Simulation summary

amorphous In-Ga-Zn oxide (In:Ga:Zn = 3:2:1), O atom (bonded to 1 In and 2 Ga; 2.81 Å from the defect) at an O vacancy with one H 2.8 Å away (charge -1; as H on metal; the missing O was bonded to 4 In; the metals nearest to the vacant site are In at 1.7 Å, In at 2.0 Å, In at 2.2 Å, In at 2.4 Å and Ga at 3.4 Å)
functional: LAK on r2SCAN geometries
remark: such values missed their lab check; a learned potential made the glass; it may ionize in a larger cell; metals trap two of the electrons, and in HSE06 such forms are almost never as stable as charge +1
¹⁷O quadrupole coupling constant (C_Q): 4.56 MHz

gallium zinc oxide (amorphous, 5 Ga per 1 Zn), 60 Ga atoms, defect-free, quenched sample 4
functional: r2SCAN meta-GGA
remark: not checked against measurements; a learned potential made the glass
SD over atoms of the Ga 1s chemical shift (initial state): 0.23 eV
minimum initial-state Ga 1s binding energy shift relative to the mean: -0.57 eV
maximum ΔEB(Ga 1s) (initial-state, relative to the atoms' mean): 0.66 eV

monoclinic HfO2, pair made of a substitutional Nb impurity at the Hf site and a substitutional N impurity at the O site, charge +1, spin 1/2, on the O site with 3 Hf at a mean 2.08 Å, about C1 symmetry, nucleus: O with 3 Hf at 2.04 to 2.13 Å, 2.79 Å from the atom with the most spin
functional: r2SCAN on HSE06 geometries
remark: this charge is never the stable one; the sign means little, as η is near 1
nuclear quadrupole coupling constant of ¹⁷O: 0.62 MHz

a single Si adatom on Ag(100)
functional: transition-state theory on r2SCAN+rVV10
remark: this method missed its lab check on barriers
single-path hopping rate in the most favourable direction at 25 °C: 0.0017 s⁻¹
single-path hopping rate in the most favourable direction at 100 °C: 2.2 s⁻¹
single-path hopping rate in the most favourable direction at 250 °C: 7900 s⁻¹
single-path hopping rate in the most favourable direction at 400 °C: 740000 s⁻¹

N at the O site near the SiO2-on-GaN polar-face interfaces, 1.3 Å into the amorphous SiO2 from interface 1, the Ga face, (0001), of GaN against SiO2, at a site bonded to 1 Ga + 1 Si
functional: HSE06 hybrid DFT
remark: one site in one model; a metastable level; this method missed its lab check
Et − Ev (+1/0), GaN: 0.97 eV
conduction band minimum of GaN minus the (+1/0) charge transition level: 2.24 eV
ε(+1/0) − E_VBM, a-SiO2: 2.02 eV
EC − Et (+1/0, a-SiO2): 5.46 eV

aqueous [TeO(C2H5NO2)(OH)2], seesaw, singlet, ligand bound by 1 carboxyl O, protonated at amine N; ligand, in any protonation state: glycinate
functional: ωB97M-V/SMD//B3LYP-D4 with no outer waters
highest occupied MO energy: -10.163 eV
LUMO eigenvalue (state may have diffuse character): 0.573 eV
gas-to-solution transfer energy (continuum solvent model): -173.7 kJ/mol
total dipole μ_tot: 9.43 D

F dopant at the O site of amorphous Ga-Zn-O with cation ratio Ga:Zn = 2:1, mean over sites
functional: HSE06 hybrid DFT
remark: a learned potential made the glass; not checked against measurements
Fermi level, counted upwards from the conduction band minimum, at which the ion takes two electrons and parts into a neutral O vacancy and a distant ion (charge +1): 0.12 eV

gaseous AlBr2, name: aluminium dibromide
functional: binary-encounter-Bethe (BEB) theory on G0W0 levels//ωB97X-D3(BJ)
remark: not checked against measurements
k_ion (Maxwellian electrons, kBT = 2 eV): 5e-16 m³/s
k_ion (Maxwellian electrons, kBT = 3 eV): 3.8e-15 m³/s
k_ion (Maxwellian electrons, kBT = 5 eV): 2.2e-14 m³/s
k_ion (Maxwellian electrons, kBT = 10 eV): 1e-13 m³/s

the reaction Pt(Cp)* → Pt(cyclo[CCHCHCHCH])* + H* on Pt(111)
functional: RPBE//rev-vdW-DF2
remark: the barrier may be too low, as DFT didn't follow the whole path
activation energy from the adsorbed reactant: 1.44 eV

α-cristobalite SiO2(101) with 4.9 single silanols per nm², band of the antisymmetric Si-O stretch of O bonded to La and two Si (one mode per cell) at the reacting site after the step La-O-H* + Hf(NMe2)4 → La-O-Hf(NMe2)3* + HNMe2 (earlier: LaCp3 binds at O-H and loses Cp as CpH, then H2O replaces the grafted group's Cp with OH, releasing CpH (twice)), 1.6 nm² cell
functional: rev-vdW-DF2
remark: such values missed their lab check in r2SCAN+rVV10; other bonds also changed, which the equation doesn't show; the product may have lower forms
harm. freq.: 1030 cm-1

amorphous SiBCN with 8% H (modelled as Si28B24N54C8H10), reaction Si-N + CH3OH → Si-OCH3 + H-N of one molecule with one Si-N bond, at one 1.84 Å bond picked for a low transition state and for a low product, with the attacked Si bonded to 4 N, and the leaving N to 3 Si at angles of 108° and 129° to the bond
functional: PBE0-D3(BJ) on r2SCAN+rVV10 geometries
remark: not checked against measurements; the glass is a bond-switching model; this glass's gap and easiest reactions may be those of defects
initial-state energy (molecule next to the bond) referenced to the free gas and the bare glass: -1.05 eV

unsupported (-111) nanosheet comprising 6 cationic layers of m-ZrO2 (P21/c), 2×1 cell, bare, doped with 1 Si for Zr per 89 Å² cell, dopants in the outermost cation layer
functional: r2SCAN+rVV10
remark: not checked against measurements
avg. effective CN of Si: 4.0
average Si bond length: 1.639 angstrom
average Bader charge of Si: 3.19 e
mean Δ(bond vector) far from dopants: 0.02 angstrom

cubic AlP, substitutional B impurity at the P site, neutral, 2 unpaired electrons
functional: HSE06 (partly with r2SCAN force constants) + T-matrix and Boltzmann transport
remark: the same calculation in r2SCAN missed its lab check; leaves out scattering by the defect's spin or reorientation; rough, as its electronic state depends on the k-points; rough, as an atom is too loosely held to be harmonic
n_defect for a 10% reduction in κL at 300 K: 2.2e+18 cm⁻³
n_defect for a 50% reduction in κL at 300 K: 4.6e+19 cm⁻³

4H-SiC, pair made of an interstitial N atom and an interstitial N atom, in its lowest form at each charge
functional: HSE06 hybrid DFT
remark: it may have changed its form; not checked against measurements
(0/-2) charge transition level above the VBM at +2% biaxial strain in the (001) plane: 2.745 eV

short-circuited Pt(111)/Pca2_1-ZrO2(001)/Pt(111) heterostructure, 8 cation planes thick, fcc Pt strained to fit the film, abrupt single-domain model, polarization counted from cubic fluorite
functional: PBEsol in Quantum ESPRESSO on r2SCAN+rVV10 geometries
remark: not checked against measurements; the electrode is strained by up to 5.3%; an electrode reconstructed
Ez in the film (+z along the out-of-plane polarization): 2.3 MV/cm

InN (hexagonal, P63mc) with 6.25% C occupancy on the In site (2.0×10²¹ cm⁻³), periodic array of neutral dopants, at the undoped r2SCAN lattice, site symmetry m, no spin-orbit coupling
functional: TASK on r2SCAN geometries
remark: not checked against measurements; the host is distorted throughout the cell
EF − EC (rigid-band approximation, undoped host at the same electron concentration): 2.061 eV
rigid-band density of states at the Fermi level of the undoped host at the same electron concentration: 2.7e+21 per eV per cm³

clean amorphous Al2O3 surface, O atom (bonded to H and C; donating an H bond to O) of intact adsorbed acetic acid, coverage 0.90 per nm²
functional: HSE06 ΔSCF on r2SCAN+rVV10 geometries
remark: one small patch, and a learned potential made the glass; at best metastable, as a reacted form is lower
BE(O 1s) relative to E_vac of the surface prior to adsorption (single-line experimental calibration): 540.05 eV
O 1s chemical shift referenced to the substrate's own O 1s line: 3.22 eV

bare Al(111), surface Al atom (bonded to 6 Al, and to Cl of the adsorbate; 0.4 Å above the adsorbate-free surface's top heavy atom; one of 2 alike) beside reacted Cl2 (split into 2 × Cl (on Al)), coverage 0.91 per nm²
functional: r2SCAN ΔSCF on r2SCAN+rVV10 geometries
remark: its lab check passed, but had no case like this; other products may be lower
Al 2p3/2 core-level binding energy (CLBE, Fermi-level reference, aligned to one measured peak): 73.01 eV
Al 2p3/2 chemical shift referenced to the substrate's own Al 2p3/2 line: 0.36 eV
initial-state contribution to the substrate-referenced aluminum 2p3/2 binding-energy shift: 0.28 eV
final-state (screening) contribution to the Al 2p3/2 binding energy shift from the substrate line: 0.08 eV

beta-Ga2O3, pair made of a substitutional Sn impurity at the Ga site and a substitutional Li impurity at the Ga site, charge 0, spin 1/2, on the Ga site with 6 O at a mean 2.00 Å and the Ga site with 6 O at a mean 2.00 Å, about C1 symmetry, nucleus: Ga with 6 O at 1.93 to 2.05 Å, 2.05 Å from the atom with the most spin
functional: DD-PBE0 on HSE06 geometries
remark: the isotropic part lacks core polarization
isotropic hyperfine parameter a(⁶⁹Ga): -44.1 MHz
dipolar hyperfine coupling T(⁶⁹Ga) (A∥ = A_iso + 2T): -0.47 MHz

gaseous AsCl2(OiPr), name: dichloro(isopropoxy)arsine
functional: ωB97X-D3(BJ)
zero-point energy: 2.782 eV

Mo_i in a-SiN:H ([H] = 20 at.%), charge 0, mean over cells
functional: r2SCAN meta-GGA
remark: the glass is a bond-switching model
Bader net charge qB of Mo at the top of the migration barrier: 0.92 e
total magnetization at the diffusion saddle point: 1 μB
nearest-neighbour distance of Mo at the migration saddle point: 1.75 angstrom
deformation energy of the glass at the diffusion transition state: 5.68 eV

clean (111) surface of Cu2O, B atom (in B2H6; bonded to 4 H, and to Cu of the surface) of reacted B2H6 (rearranged), coverage 0.81 per nm²
functional: PBEsol ΔSCF on r2SCAN+rVV10 geometries
remark: its lab check passed, but had no case like this; another termination may be more stable; the surface is metastable, as it has a lower form; includes a rearrangement of the slab; other products may be lower
BE(B 1s) relative to E_vac of the surface prior to adsorption (single-line experimental calibration): 193.91 eV

m-ZrO2, pair made of a substitutional Ti impurity at the Zr site and a substitutional Mg impurity at the Zr site, charge -1, spin 1/2, about C1 symmetry, nucleus: O with 2 Zr at 2.01 to 2.04 Å and 1 Mg at 2.10 Å, 2.71 Å from the atom with the most spin
functional: r2SCAN on HSE06 geometries
remark: this charge is never the stable one
nuclear quadrupole coupling constant of ¹⁷O: 1.30 MHz
local spin population from Voronoi analysis: 0.062 electrons

bare Ge(001)-2×1, band of the symmetric B-H stretch of BH2 bonded to two Ge (one mode per cell) at the reacting site after the step BH3(g) → BH2* + H* (at the two atoms of one dimer (bare Ge and bare Ge)), 2.6 nm² cell
functional: rev-vdW-DF2
remark: other bonds also changed, which the equation doesn't show; the product may have lower forms
mean length of the bonds involved in the stretch: 1.209 angstrom